Computed values

When C3H12CuN2O9S (space group P-1) is calculated with r2SCAN+rVV10, the μ_0M_s is 0.046 T.